Simulation summary

the reaction Hf(NH3)Cp2* → HfCp2* + NH3* on Hf/N-terminated HfN(100) by rev-vdW-DF2 (remark: this method missed its lab check; the saddle has no imaginary mode on a rigid slab) -> activation barrier from the adsorbed reactant 0.24 eV
the reaction Rh(CH2CHCHCH2)(Cp)* → Rh(CH2CHCCH2)(Cp)* + H* on Rh(211) precovered with 7.3 CO per nm², 1.78 nm² cell by optB88-vdW//rev-vdW-DF2 (remark: the same calculation in rev-vdW-DF2 missed its lab check on clean surfaces' barriers) -> activation barrier from the adsorbed reactant 0.91 eV, energy of the transition state relative to the gas-phase reactant -2.28 eV
cleavage of one N atom from adsorbed CH3N to form CH3* and N* on the Sc/Si termination of ScSi(010) (axes chosen so that c < a < b) by r2SCAN+rVV10//rev-vdW-DF2 (remark: the same calculation in rev-vdW-DF2 missed its lab check) -> activation barrier from the adsorbed reactant 1.63 eV
the reaction H2O* → OH* + H* on Ru(10-15) precovered with 1.8 (EtCp) per nm², 1.69 nm² cell by rev-vdW-DF2 (remark: this method missed its lab check on clean surfaces' barriers) -> activation barrier from the adsorbed reactant 0.60 eV, reverse activation barrier from the separately adsorbed products 1.50 eV
CH3C(C)OH(ads) → CH2C(C)OH(ads) + H(ads) on the Ir(100) surface by r2SCAN+rVV10//rev-vdW-DF2 (remark: the same calculation in rev-vdW-DF2 missed its lab check) -> activation barrier from the adsorbed reactant 0.92 eV
reaction Ni(CH2CHCH2)(Cp)* → Ni(Cp)* + CH2CHCH2* on Ni/Si-terminated NiSi(111) precovered with 4.3 I per nm², 1.16 nm² surface supercell by RPBE//rev-vdW-DF2 (remark: the layer rearranges into a higher form than its reference, and a lower one may exist; the reactant is unbound in this method, so this means little) -> activation barrier from the adsorbed reactant 1.39 eV
reaction Al(N(CH3)2)2(acac)* → Al(N(CH3)2)(acac)* + N(CH3)2* on Al-terminated NiAl(100), acac: acetylacetonate by r2SCAN+rVV10//rev-vdW-DF2 (remark: the same calculation in rev-vdW-DF2 missed its lab check) -> activation barrier from the adsorbed reactant 0.65 eV, energy of the transition state relative to the gas-phase reactant -3.82 eV
Si2H6* → SiH3SiH2* + H* on tetragonal WSi2(112), Si-terminated, 4.0 N(CH3)2 nm⁻² precoverage, 1.24 nm² surface supercell by optB88-vdW//rev-vdW-DF2 (remark: the same calculation in rev-vdW-DF2 missed its lab check on clean surfaces' barriers) -> activation barrier from the adsorbed reactant 0.73 eV, reverse activation barrier from the separately adsorbed products 1.41 eV, energy of the transition state relative to the gas-phase reactant 0.27 eV, energy of the transition state less that on the clean surface, both relative to the gas 0.35 eV
the reaction SiH3I* → SiH2I* + H* on Co/Si-terminated CoSi2(110) by RPBE//rev-vdW-DF2 (remark: it probably has a faster way to split) -> activation barrier from the adsorbed reactant 0.11 eV, energy of the transition state relative to the gas-phase reactant -0.43 eV
TaF* → Ta* + F* on Al-terminated Al3Ta(110) with 8.6 F/nm² preadsorbed, 1.4 nm² surface supercell by r2SCAN+rVV10//rev-vdW-DF2 (remark: the same calculation in rev-vdW-DF2 missed its lab check on clean surfaces' barriers; the surface itself rearranges; the layer rearranges into a higher form than its reference, and a lower one may exist; the barrier may be too high, as the path starts above the reactants' lowest state; the saddle has no imaginary mode on a rigid slab) -> activation barrier from the adsorbed reactant 2.17 eV
elementary step CF3C(O)CHC(CF2)OH* → CF2C(O)CHC(CF3)O* + H* on the Al/Cu-terminated η2-CuAl(001) surface, with cell axes ordered b < c < a by RPBE//rev-vdW-DF2 (remark: the surface itself rearranges) -> activation barrier from the adsorbed reactant 0.90 eV
decomposition of SiH3N(CH3)2* into SiH2N(CH3)2* and H* over Si-terminated C54 TiSi2(111) with N(CH3)2 preadsorbed at 3.7 × 10¹⁴ cm⁻², 1.36 nm² surface supercell by r2SCAN+rVV10//rev-vdW-DF2 (remark: the same calculation in rev-vdW-DF2 missed its lab check on clean surfaces' barriers; an adsorbed state may be short-lived; it may split as it lands; the layer rearranges into a higher form than its reference, and a lower one may exist) -> activation barrier from the adsorbed reactant 0.58 eV
bond-breaking step CH3CH2OH* → CH3CH2O* + hydrogen adatom on molybdenum (110) with a preadsorbed (CH3)3CN density of 2.9 nm⁻², 1.75 nm² surface supercell by r2SCAN+rVV10//rev-vdW-DF2 (remark: the same calculation in rev-vdW-DF2 missed its lab check on clean surfaces' barriers) -> activation barrier from the adsorbed reactant 0.41 eV, reverse activation barrier from the separately adsorbed products 2.10 eV
elementary step CH3CCHCCH2* + * → CH3CCHCCH* + H* on Ni2Al3(10-11) with Al termination by optB88-vdW//rev-vdW-DF2 (remark: the same calculation in rev-vdW-DF2 missed its lab check) -> activation barrier from the adsorbed reactant 1.14 eV
reaction Al(CH3CH(CH2)CH3)(dmap)* → Al(dmap)* + CH3CH(CH2)CH3* on Al/Cu-terminated θ-CuAl2(101), dmap: 1-dimethylamino-2-propoxide by RPBE//rev-vdW-DF2 -> activation barrier from the adsorbed reactant 0.97 eV
dissociation of adsorbed CH3O into adsorbed HCHO and H on the Si/Ti-terminated Ti5Si3(0001) surface by rev-vdW-DF2 (remark: this method missed its lab check; the program warned about an electronic state) -> activation barrier from the adsorbed reactant 0.90 eV
reaction SiH3Cl* → SiH2Cl* + H* on Ni-terminated δ-Ni2Si(100) (axes b < a < c) precovered with 5.7 CO per nm², 1.05 nm² surface supercell by RPBE//rev-vdW-DF2 (remark: the layer rearranges into a higher form than its reference, and a lower one may exist; it may split as it lands; the top lies below the separated reactants or products) -> activation barrier from the adsorbed reactant 0.06 eV
AlI2–Br bond-breaking step AlBrI2* → AlI2* + Br* on Al-terminated D023-ZrAl3(110) by RPBE//rev-vdW-DF2 -> activation barrier from the adsorbed reactant 0.02 eV, energy of the transition state relative to the gas-phase reactant -1.54 eV
elementary step SiHBr3* → SiHBr2* + Br* on the Si-terminated ZrSi2(021) surface, axes c < a < b by RPBE//rev-vdW-DF2 (remark: the saddle is mainly another motion than the bond's breaking; the reactant is unbound in this method, so this means little) -> activation barrier from the adsorbed reactant 0.35 eV
the reaction Si2H6* → 2 SiH3* on Si-terminated TaSi2(10-12) precovered with 9.2 Cl per nm², 1.53 nm² cell by rev-vdW-DF2 (remark: this method missed its lab check on clean surfaces' barriers; the surface itself rearranges; the layer rearranges into a lower form than its reference; it may split as it lands; the layer has a lower arrangement that the search missed; counts from the reactant's rearranged layer; the top may be too high, as its layer is in a higher form than the reactant's; may include a further rebuilding of the surface; the layer is metastable; only an estimate, as no saddle converged) -> activation barrier from the adsorbed reactant 2.73 eV
Al(N(CH3)2)3 → Al(N(CH3)2)2 + N(CH3)2 (all species adsorbed, RuAl(110), Al/Ru termination) by rev-vdW-DF2 (remark: this method missed its lab check) -> activation barrier from the adsorbed reactant 0.59 eV, energy of the transition state relative to the gas-phase reactant -2.37 eV
SiH3CH3* dissociation to SiH2CH3* + H* on the (10-12) face of Si-terminated NbSi2 carrying 3.9 N(CH3)2 per nm², 1.53 nm² surface supercell by r2SCAN+rVV10//rev-vdW-DF2 (remark: the same calculation in rev-vdW-DF2 missed its lab check on clean surfaces' barriers; an adsorbed state may be short-lived; the layer rearranges into a higher form than its reference, and a lower one may exist) -> activation barrier from the adsorbed reactant 0.18 eV
Pt(CH3)2(CO)2* → Pt(CH3)(CO)2* + CH3* on Pt(111) by optB88-vdW//rev-vdW-DF2 (remark: the same calculation in rev-vdW-DF2 missed its lab check) -> activation barrier from the adsorbed reactant 0.81 eV, energy of the transition state relative to the gas-phase reactant -1.93 eV